Relaxed structures from a DFT study of C on Al's site at the threading screw (c-type) dislocation in AlN (P63mc)

They can include metastable forms and reference structures, such as a clean host or a free molecule. Learned potentials proposed many of the starting structures, and made any amorphous part.

The defect in the dipole's cell (Al335CN336, charge +1), relaxed in r2SCAN:
672
Lattice="17.0646 -18.8737 2.4891 20.2065 18.8737 -2.4891 0 0 9.9566" pbc="T T T"
N 26.638 11.682 -1.411
N 17.367 11.674 -1.331
N 15.835 14.318 -1.322
N 20.449 11.695 -1.203
N 23.545 11.694 -1.231
N 18.893 14.409 -1.096
Al 14.227 9.883 -1.033
N 21.992 14.406 -1.044
Al 26.667 9.883 -0.864
Al 15.802 7.22 -0.829
Al 17.348 9.882 -0.767
Al 15.786 12.534 -0.821
N 20.433 17.11 -0.783
Al 25.112 7.195 -0.735
Al 20.449 9.889 -0.652
Al 23.556 9.89 -0.684
Al 25.111 12.58 -0.67
Al 17.351 4.502 -0.56
Al 18.9 7.19 -0.648
Al 22.006 7.191 -0.616
Al 18.889 12.585 -0.622
Al 21.999 12.586 -0.57
Al 20.456 4.496 -0.465
Al 23.567 4.495 -0.509
Al 17.321 15.259 -0.502
Al 20.438 15.277 -0.382
Al 18.909 1.807 -0.235
Al 22.016 1.804 -0.222
N 34.366 1.823 -0.219
N 4.909 4.509 -0.109
Al 1.797 0.887 0.097
Al 4.892 0.885 0.092
N 31.113 1.76 0.06
N 7.978 4.614 0.092
Al 14.125 -0.924 0.196
Al 7.936 0.929 0.249
Al 35.959 0.886 0.157
N 9.333 2.072 0.169
N 32.804 4.487 0.226
Al 26.599 -0.933 0.26
Al 32.787 0.898 0.295
N 9.597 7.206 0.393
Al 15.772 -3.58 0.491
Al 25.08 -3.597 0.499
Al 6.45 3.598 0.479
N 11.152 9.89 0.53
N 11.064 -4.5 0.602
N 29.767 -4.529 0.642
Al 29.746 -1.448 0.639
N 11.159 4.502 0.582
Al 11.065 1.498 0.668
N 29.695 4.485 0.713
Al 12.667 -3.527 0.823
Al 7.977 6.349 0.801
N 12.71 7.204 0.751
Al 26.606 -6.333 0.868
Al 28.089 -3.746 0.886
Al 31.295 3.508 0.926
Al 9.447 3.77 0.877
N 28.187 7.188 0.898
N 14.255 9.903 0.869
N 12.876 1.959 1.034
N 26.63 9.876 1.036
N 7.971 -4.486 1.059
N 31.488 -1.978 1.051
N 14.286 4.553 1.091
N 15.818 7.213 1.072
N 17.354 9.912 1.132
N 15.78 12.629 1.073
Al 11.129 -6.282 1.183
N 9.555 -1.737 1.223
N 26.624 4.492 1.159
Al 11.118 6.302 1.159
N 25.083 7.188 1.163
N 20.445 9.901 1.249
N 23.538 9.897 1.216
N 25.082 12.596 1.233
Al 9.571 -8.988 1.329
Al 29.726 -6.317 1.253
N 17.352 4.474 1.34
Al 29.78 6.284 1.3
N 18.902 7.187 1.253
N 21.996 7.186 1.286
Al 12.671 8.996 1.307
N 18.889 12.619 1.277
N 21.986 12.606 1.33
N 4.89 -4.475 1.351
N 28.129 1.782 1.375
N 20.45 4.473 1.437
N 23.548 4.475 1.393
N 17.3 15.319 1.384
Al 9.56 -3.618 1.514
N 6.418 -1.774 1.53
Al 28.22 8.985 1.479
Al 14.21 11.69 1.465
N 20.42 15.307 1.516
Al 8.012 -6.298 1.557
Al 31.297 -3.707 1.57
N 15.778 1.747 1.574
N 25.078 1.772 1.586
Al 12.707 3.679 1.553
Al 14.237 6.343 1.568
Al 15.783 9.008 1.616
N 3.336 -1.768 1.674
N 34.389 -1.753 1.665
N 18.891 1.767 1.667
N 21.998 1.769 1.68
Al 28.205 3.671 1.669
Al 26.657 6.312 1.663
Al 25.1 8.988 1.728
Al 17.32 11.706 1.744
Al 26.646 11.654 1.672
Al 15.689 14.434 1.725
Al 17.335 6.297 1.81
Al 18.887 8.995 1.799
Al 21.994 8.993 1.839
Al 23.544 11.687 1.847
Al 6.46 -3.608 1.919
Al 15.777 3.605 1.91
Al 20.444 6.294 1.915
Al 23.551 6.296 1.872
Al 20.431 11.694 1.873
N 17.313 -0.932 1.987
N 20.439 -0.925 1.977
N 23.545 -0.93 2.009
N 1.788 0.926 1.997
N 4.893 0.931 1.998
N 35.943 0.927 2.049
Al 25.104 3.61 1.984
Al 18.847 14.396 1.981
Al 21.98 14.384 2.032
Al 3.346 -3.599 2.08
N 14.102 -0.977 2.116
N 26.58 -0.929 2.123
Al 29.426 0.781 2.128
N 7.941 0.942 2.114
Al 18.888 3.599 2.073
Al 21.997 3.6 2.095
Al 7.872 -0.884 2.225
Al 10.662 -0.715 2.204
Al 14.144 0.944 2.182
N 32.754 0.95 2.209
N 18.86 -14.373 2.336
N 18.878 -3.611 2.255
N 21.993 -3.611 2.268
Al 32.756 -0.975 2.266
Al 4.882 -0.91 2.34
Al 17.324 0.908 2.332
Al 26.543 0.9 2.3
Al 20.396 17.072 2.283
N 15.735 -14.37 2.438
N 20.432 -6.293 2.433
N 15.756 -3.619 2.387
N 25.098 -3.615 2.405
N 29.581 -0.978 2.399
Al 1.785 -0.908 2.385
Al 35.939 -0.913 2.401
Al 20.438 0.908 2.366
Al 23.533 0.909 2.361
N 10.973 1.001 2.431
N 6.469 3.623 2.385
N 17.309 -11.686 2.519
N 20.422 -11.677 2.483
N 18.872 -8.988 2.518
N 21.981 -8.975 2.546
N 17.318 -6.3 2.49
N 23.547 -6.299 2.523
N 23.521 -11.644 2.599
N 15.76 -9.005 2.635
N 14.187 -11.685 2.702
N 25.1 -8.991 2.723
N 14.206 -6.339 2.692
N 12.637 -3.681 2.729
N 28.155 -3.676 2.742
Al 15.748 -1.768 2.725
Al 18.878 -1.782 2.66
Al 21.988 -1.783 2.675
Al 3.346 1.784 2.678
N 9.552 3.699 2.737
N 8.024 6.33 2.701
N 26.645 -6.316 2.769
Al 25.067 -1.787 2.79
Al 6.429 1.787 2.774
Al 34.396 1.764 2.802
N 31.288 3.663 2.823
Al 17.313 -15.29 2.885
Al 20.417 -15.292 2.857
N 12.637 -8.993 2.893
Al 20.433 -4.477 2.906
Al 18.873 -12.594 3.035
N 11.071 -11.684 3.012
Al 17.331 -4.479 2.963
Al 23.532 -4.483 2.985
Al 28.071 -1.838 2.975
Al 9.49 1.853 3.045
Al 4.904 4.488 2.966
Al 14.207 -15.289 3.064
Al 15.77 -12.592 3.144
Al 21.968 -12.584 3.077
Al 17.331 -9.896 3.146
Al 20.426 -9.885 3.104
Al 18.882 -7.183 3.067
Al 21.977 -7.175 3.089
N 11.081 -6.301 3.084
N 11.16 6.28 3.06
Al 23.514 -9.868 3.215
N 9.531 -8.991 3.228
Al 15.789 -7.205 3.194
N 29.761 -6.284 3.152
Al 14.243 -4.537 3.175
Al 7.975 4.525 3.223
N 29.74 6.296 3.2
N 12.711 8.978 3.208
Al 14.225 -9.893 3.331
Al 25.07 -7.195 3.264
Al 26.599 -4.514 3.253
Al 12.725 -1.956 3.312
Al 32.89 4.53 3.276
Al 12.663 -12.594 3.393
N 9.416 -3.724 3.384
N 31.211 -3.504 3.446
Al 31.423 1.941 3.399
N 28.19 8.986 3.38
N 14.262 11.687 3.361
Al 26.63 -9.879 3.464
Al 12.677 -7.199 3.481
N 7.95 -6.33 3.458
N 12.676 3.526 3.451
N 28.114 3.706 3.526
N 14.253 6.276 3.463
Al 9.566 7.195 3.464
N 15.808 8.984 3.513
Al 11.12 -9.894 3.634
Al 28.175 -7.194 3.569
N 26.618 6.317 3.563
N 25.08 8.99 3.629
Al 11.126 9.893 3.61
N 17.349 11.705 3.639
N 26.629 11.67 3.573
N 15.787 14.455 3.619
Al 11.097 -4.51 3.668
Al 29.671 -4.505 3.724
Al 11.076 4.497 3.679
N 17.352 6.271 3.709
N 18.9 8.984 3.698
N 21.993 8.986 3.741
N 23.539 11.7 3.749
Al 9.563 -7.205 3.843
N 6.416 -3.577 3.829
N 10.959 -1.376 3.798
N 29.674 1.277 3.798
N 15.795 3.563 3.801
Al 29.781 4.522 3.796
N 20.448 6.274 3.815
N 23.54 6.275 3.774
Al 12.664 7.192 3.84
N 20.441 11.701 3.775
Al 30.689 -1.694 3.942
N 25.093 3.571 3.89
Al 14.226 9.89 3.949
N 18.879 14.419 3.886
N 21.99 14.409 3.934
N 3.321 -3.571 3.98
N 18.897 3.572 3.972
N 21.997 3.57 3.995
Al 28.221 7.204 3.971
N 7.891 -0.869 4.072
N 14.139 0.867 4.097
Al 14.204 4.488 4.144
Al 15.779 7.193 4.148
Al 26.659 9.878 4.119
Al 15.773 12.608 4.116
Al 7.959 -4.592 4.175
Al 9.279 -2.053 4.207
N 4.861 -0.878 4.239
N 32.527 -0.948 4.196
N 17.325 0.876 4.225
N 26.617 0.88 4.155
Al 25.095 7.213 4.248
Al 17.333 9.896 4.202
N 20.442 17.113 4.184
N 1.757 -0.88 4.284
N 35.872 -0.882 4.29
N 20.449 0.879 4.266
N 23.556 0.877 4.263
Al 12.478 1.769 4.255
Al 28.043 2.014 4.306
Al 26.629 4.577 4.269
Al 18.886 7.192 4.327
Al 20.44 9.893 4.325
Al 23.548 9.897 4.295
Al 25.109 12.584 4.308
Al 4.887 -4.5 4.429
Al 17.322 4.493 4.415
Al 21.996 7.195 4.363
Al 18.882 12.593 4.355
Al 21.995 12.59 4.408
Al 20.442 4.496 4.513
Al 23.551 4.499 4.471
Al 17.322 15.299 4.466
N 15.818 -1.824 4.621
N 18.915 -1.809 4.56
N 22.046 -1.805 4.577
N 3.365 1.809 4.579
Al 15.72 1.802 4.595
Al 20.44 15.282 4.591
Al 6.418 -1.808 4.666
N 25.222 -1.796 4.692
Al 34.235 -1.798 4.666
N 6.506 1.809 4.676
Al 18.877 1.805 4.737
Al 25.103 1.806 4.712
N 34.419 1.808 4.697
N 17.305 -15.261 4.785
N 20.42 -15.26 4.758
N 20.459 -4.493 4.807
Al 3.323 -1.806 4.757
N 28.497 -1.827 4.832
Al 21.999 1.804 4.762
N 18.874 -12.576 4.936
N 17.341 -4.505 4.863
N 23.592 -4.49 4.889
N 9.687 1.857 4.901
N 4.931 4.5 4.869
N 14.186 -15.26 4.958
N 15.756 -12.576 5.044
N 21.985 -12.567 4.978
N 17.328 -9.895 5.046
N 20.438 -9.88 5.005
N 18.89 -7.192 4.968
N 22.005 -7.18 4.991
N 23.548 -9.868 5.115
N 15.789 -7.227 5.093
N 14.27 -4.613 5.072
N 12.916 -2.071 5.144
Al 17.362 -0.884 5.059
Al 20.468 -0.885 5.054
Al 23.605 -0.884 5.092
Al 1.806 0.885 5.074
Al 4.924 0.882 5.081
Al 35.976 0.88 5.12
N 8.053 4.516 5.113
Al 17.306 -17.09 5.19
N 14.207 -9.881 5.23
N 25.124 -7.188 5.162
N 26.728 -4.489 5.15
Al 14.315 -0.929 5.221
Al 26.856 -0.906 5.178
Al 8.119 0.924 5.179
N 31.549 2.061 5.229
N 32.884 4.596 5.177
N 12.647 -12.548 5.285
Al 18.901 -3.578 5.333
Al 22.012 -3.577 5.346
Al 18.87 -14.393 5.414
N 26.671 -9.883 5.363
N 12.648 -7.204 5.383
Al 32.932 0.923 5.35
N 9.61 7.194 5.362
Al 15.768 -14.394 5.515
N 11.089 -9.888 5.534
N 28.244 -7.19 5.467
Al 20.442 -6.274 5.511
Al 15.799 -3.595 5.453
Al 25.13 -3.573 5.497
Al 6.473 3.58 5.473
N 11.156 9.88 5.508
Al 17.331 -11.695 5.596
Al 20.425 -11.685 5.561
Al 18.885 -8.984 5.595
Al 21.98 -8.972 5.627
Al 17.344 -6.286 5.564
Al 23.548 -6.274 5.605
N 11.087 -4.499 5.567
N 29.843 -4.472 5.635
Al 11.184 -1.498 5.647
Al 29.952 1.201 5.637
N 11.179 4.499 5.573
Al 23.514 -11.666 5.686
Al 15.795 -9.002 5.715
N 9.534 -7.199 5.744
N 29.75 4.522 5.688
N 12.707 7.189 5.737
Al 14.232 -11.676 5.776
Al 25.086 -8.98 5.803
Al 14.269 -6.346 5.785
Al 26.654 -6.279 5.844
Al 28.253 -3.509 5.829
Al 9.577 3.528 5.798
Al 8.017 6.294 5.771
N 14.261 9.879 5.847
Al 12.801 -3.768 5.857
N 28.191 7.203 5.872
Al 12.678 -8.992 5.971
N 9.37 -1.956 6.019
Al 31.42 3.73 5.969
N 14.274 4.484 6.027
N 15.814 7.187 6.044
N 26.642 9.897 6.018
N 15.845 12.54 6.017
Al 11.127 -11.675 6.096
Al 11.128 -6.298 6.148
N 7.959 -4.549 6.08
Al 11.114 6.281 6.149
N 25.094 7.193 6.148
N 17.369 9.877 6.103
Al 29.745 -6.268 6.241
N 12.691 1.737 6.192
N 28.235 1.851 6.153
N 26.659 4.503 6.17
N 18.909 7.177 6.229
N 20.453 9.894 6.228
N 23.545 9.899 6.196
N 25.098 12.607 6.208
Al 9.573 -8.989 6.305
N 4.888 -4.468 6.329
N 17.355 4.474 6.319
Al 29.784 6.31 6.274
N 22.004 7.181 6.265
Al 12.674 8.982 6.285
N 18.907 12.604 6.258
N 22 12.605 6.308
N 20.461 4.469 6.415
N 23.569 4.463 6.373
Al 14.238 11.663 6.428
N 17.36 15.319 6.379
Al 9.538 -3.676 6.539
N 15.829 1.774 6.499
Al 12.685 3.618 6.483
Al 14.233 6.297 6.522
Al 28.226 8.998 6.458
N 20.457 15.308 6.491
Al 8.006 -6.338 6.559
Al 31.295 -3.531 6.616
N 6.467 -1.746 6.562
N 34.397 -1.731 6.574
N 25.178 1.74 6.61
N 18.915 1.768 6.639
Al 28.256 3.627 6.61
Al 15.788 8.985 6.587
Al 26.671 11.687 6.65
N 3.35 -1.764 6.657
N 22.033 1.763 6.663
Al 26.674 6.318 6.651
Al 25.111 8.997 6.708
Al 17.357 11.651 6.723
Al 15.849 14.257 6.741
N 31.307 -1.555 6.752
Al 17.34 6.293 6.787
Al 23.563 6.29 6.849
Al 18.899 8.979 6.777
Al 22.004 8.989 6.817
Al 23.56 11.69 6.825
Al 6.465 -3.603 6.898
Al 15.785 3.608 6.887
Al 20.452 6.289 6.892
Al 20.451 11.685 6.852
N 17.362 -0.931 6.965
N 20.475 -0.926 6.955
N 23.613 -0.933 6.986
N 1.813 0.928 6.975
N 4.935 0.933 6.976
N 35.984 0.943 7.026
Al 18.898 3.599 7.048
Al 25.138 3.596 6.961
Al 18.901 14.379 6.96
Al 22.009 14.381 7.01
N 17.309 -17.065 7.089
Al 3.35 -3.596 7.061
N 26.85 -0.984 7.096
N 14.311 -0.942 7.086
N 8.144 0.977 7.099
Al 22.014 3.596 7.074
N 18.898 -3.611 7.234
N 22.017 -3.611 7.244
Al 8.103 -0.944 7.167
Al 11.579 0.721 7.174
Al 14.372 0.885 7.195
Al 26.807 0.923 7.211
N 32.97 1.009 7.212
N 18.872 -14.376 7.315
Al 4.92 -0.907 7.32
N 30.231 0.508 7.296
Al 17.365 0.91 7.305
Al 20.465 0.908 7.343
Al 23.593 0.905 7.336
Al 20.472 17.07 7.271
N 15.754 -14.37 7.414
N 20.443 -6.295 7.411
N 15.781 -3.621 7.359
N 25.143 -3.614 7.389
N 11.28 -0.996 7.405
Al 1.803 -0.906 7.36
Al 35.977 -0.898 7.361
Al 33.014 -0.797 7.357
N 6.489 3.619 7.369
N 17.319 -11.685 7.496
N 20.433 -11.682 7.462
N 18.88 -8.99 7.496
N 21.992 -8.983 7.526
N 17.33 -6.302 7.465
N 23.56 -6.295 7.503
C 30.494 -0.758 7.541
N 23.546 -11.673 7.583
N 15.771 -8.994 7.615
Al 18.91 -1.782 7.641
Al 22.026 -1.782 7.648
N 14.212 -11.652 7.677
N 25.108 -8.994 7.7
N 14.224 -6.325 7.685
N 26.672 -6.319 7.735
N 12.696 -3.696 7.717
N 28.273 -3.642 7.737
Al 15.822 -1.785 7.745
Al 25.168 -1.772 7.721
Al 3.372 1.784 7.653
Al 6.499 1.769 7.709
N 9.607 3.68 7.704
N 8.035 6.336 7.663
Al 20.43 -15.295 7.835
Al 34.483 1.821 7.839
N 31.291 3.602 7.84
Al 17.324 -15.294 7.863
N 12.644 -8.98 7.871
Al 17.347 -4.484 7.938
Al 20.449 -4.478 7.883
Al 4.915 4.48 7.948
Al 14.222 -15.281 8.024
Al 18.881 -12.595 8.014
N 11.087 -11.66 7.998
Al 18.89 -7.184 8.045
N 11.086 -6.276 8.05
Al 23.557 -4.476 7.964
Al 12.758 -1.849 8.02
Al 15.779 -12.587 8.118
Al 21.98 -12.593 8.058
Al 17.337 -9.894 8.125
Al 20.433 -9.888 8.083
Al 21.988 -7.179 8.067
N 29.779 -6.314 8.137
Al 31.377 1.76 8.13
N 11.162 6.299 8.051
Al 23.528 -9.884 8.191
N 9.536 -8.97 8.207
Al 15.801 -7.199 8.181
Al 25.086 -7.193 8.233
Al 14.273 -4.52 8.202
Al 26.656 -4.511 8.188
Al 28.22 -1.883 8.225
Al 8.002 4.536 8.151
N 29.735 6.261 8.177
N 12.71 8.984 8.185
Al 14.236 -9.873 8.312
Al 9.519 1.956 8.291
Al 32.891 4.488 8.292
N 14.263 11.672 8.33
Al 12.7 -12.539 8.38
Al 26.634 -9.892 8.439
N 9.57 -3.523 8.437
N 12.827 3.723 8.353
N 14.292 6.328 8.423
Al 9.565 7.194 8.447
N 28.194 8.975 8.358
Al 12.682 -7.187 8.454
Al 28.185 -7.205 8.547
N 7.992 -6.272 8.454
N 31.435 -3.769 8.471
N 28.198 3.507 8.529
N 26.648 6.272 8.548
N 15.82 8.994 8.489
Al 11.125 -9.875 8.615
Al 11.146 4.509 8.638
N 25.093 8.98 8.607
Al 11.117 9.879 8.588
Al 11.171 -4.492 8.664
Al 29.767 -4.545 8.712
N 29.992 -1.27 8.706
N 17.366 6.278 8.69
N 23.552 6.268 8.748
N 18.912 8.977 8.679
N 22.001 8.982 8.718
Al 9.582 -7.184 8.834
N 6.451 -3.562 8.789
N 11.285 1.377 8.772
N 15.825 3.576 8.797
Al 29.801 4.483 8.78
N 20.459 6.271 8.793
Al 12.679 7.202 8.807
N 18.916 3.572 8.948
N 25.109 3.557 8.858
N 3.349 -3.57 8.96
N 14.35 0.868 9.042
N 22.011 3.569 8.973
Al 28.231 7.191 8.957
Al 8.041 -4.485 9.133
N 8.109 -0.865 9.083
N 26.731 0.838 9.137
Al 14.283 4.592 9.143
Al 31.67 -2.094 9.201
Al 9.768 -1.768 9.245
N 4.926 -0.875 9.214
N 32.999 -0.825 9.19
N 17.376 0.877 9.205
N 20.466 0.878 9.242
N 23.575 0.869 9.231
Al 12.963 2.053 9.178
Al 26.671 4.509 9.226
N 1.81 -0.876 9.259
N 35.997 -0.868 9.264
Al 4.923 -4.49 9.404
N 18.881 -1.808 9.542
N 22.001 -1.811 9.548
Al 28.18 1.895 9.488
Al 6.528 -1.8 9.582
N 15.739 -1.809 9.648
N 25.101 -1.822 9.619
N 3.344 1.813 9.552
N 6.434 1.826 9.606
Al 15.822 1.808 9.634
Al 25.137 1.799 9.64
N 20.432 -15.26 9.735
Al 3.375 -1.803 9.728
Al 34.467 -1.798 9.731
N 17.316 -15.255 9.765
N 17.313 -4.499 9.842
N 20.437 -4.495 9.784
N 14.208 -15.234 9.929
N 18.874 -12.573 9.914
N 18.876 -7.189 9.947
N 23.551 -4.504 9.864
N 12.556 -1.857 9.878
N 15.759 -12.564 10.019
N 21.987 -12.574 9.958
N 17.32 -9.885 10.025
N 20.432 -9.881 9.983
N 21.99 -7.186 9.967
Al 17.321 -0.882 10.048
Al 20.439 -0.886 10.031
N 23.538 -9.877 10.088
N 15.762 -7.2 10.079
N 25.094 -7.219 10.133
N 26.623 -4.59 10.083
N 14.191 -4.516 10.094
N 28.055 -2.024 10.084
Al 23.542 -0.89 10.059
Al 17.335 -17.084 10.171
N 14.198 -9.884 10.213
N 12.642 -12.578 10.282
N 26.663 -9.89 10.34
Al 18.88 -3.578 10.311
Al 21.985 -3.58 10.323
Al 18.879 -14.39 10.392
N 12.632 -7.198 10.353
N 28.216 -7.212 10.449
Al 15.78 -14.375 10.491
Al 20.427 -11.686 10.539
N 11.085 -9.895 10.514
Al 17.329 -6.279 10.546
Al 20.43 -6.275 10.488
Al 17.33 -11.686 10.574
Al 18.879 -8.981 10.573
Al 21.974 -8.976 10.602
Al 23.529 -6.285 10.578
Al 23.517 -11.672 10.655
Al 15.781 -8.989 10.694
N 9.537 -7.194 10.732
Al 14.228 -11.683 10.76
Al 25.072 -8.997 10.778
Al 14.227 -6.294 10.757
Al 12.672 -8.986 10.949
Al 11.121 -11.688 11.073
N 17.294 -17.059 12.072
